Simulation summary

dissociation of adsorbed CO2 into adsorbed CO and O on the Al/Ru-terminated RuAl(110) surface | harmonic transition-state theory on r²SCAN+rVV10//rev-vdW-DF2 (remark: the same calculation in rev-vdW-DF2 missed its lab check on barriers; the slab's lower magnetic state isn't used) | log10 of the forward rate constant in s⁻¹ at 200 °C: 11.6 | log10 of the forward rate constant in s⁻¹ at 300 °C: 11.9 | log10 of the forward rate constant in s⁻¹ at 400 °C: 12.0 | base-10 logarithm of the per-site reverse rate constant in s⁻¹ at 300 °C and unit coverages: -3.7 | reactive sticking coefficient at 300 °C (log10): 0.0
CHCCHCH(O)CCHC* dissociation into CHCCH(O)CHCCH* and C* on Rh(100) | harmonic transition-state theory on RPBE//rev-vdW-DF2 | log10 of the forward rate constant in s⁻¹ at 200 °C: 2.6 | log10 of the forward rate constant in s⁻¹ at 300 °C: 4.5 | log10 of the forward rate constant in s⁻¹ at 400 °C: 5.8 | base-10 logarithm of the per-site reverse rate constant in s⁻¹ at 300 °C and unit coverages: -3.0